Simulation summary

compound; system; functional; remark; result
bare Ru(0001); "reaction NMe2* → MeN=CH2* + H* (ligand's decomposition on a metal; following HNMe2 → NMe2* + H), 1.01 nm² cell"; r2SCAN+rVV10; -; "TS bond length of the C–H bond that is cleaved 1.49 Å; lower limit of the transition-state imaginary frequency 876 cm-1"
bare Cu(111) slab; "reaction Ru(EtCp)2 → C14H17Ru* + H* (by C-H scission; Ru(EtCp)2 = bis(ethylcyclopentadienyl)ruthenium), A = 0.88 nm² per cell"; r2SCAN+rVV10; crowded by its periodic images; "dTS(C–H) of the bond cleaved in the reaction 1.61 Å; TS imaginary frequency (lower bound) 862 cm-1; ΔE_ZPE of the transition state with respect to the isolated reactants -0.27 eV"